formula  space group  system  theory  result  observed
24R-SiC  R3m  at 4 GPa  GFN1-xTB (tight binding)  computed energy gap 2.13 eV  SiC (24R, R3m) at ambient pressure: band gap 2.73 eV (indirect, exciton energy gap (exciton binding energy not added), low temperature, optical absorption and luminescence)
monoclinic TiPtS4  #10  -  PBE+D3(BJ)  mean atomic volume 18.2 A^3/atom  -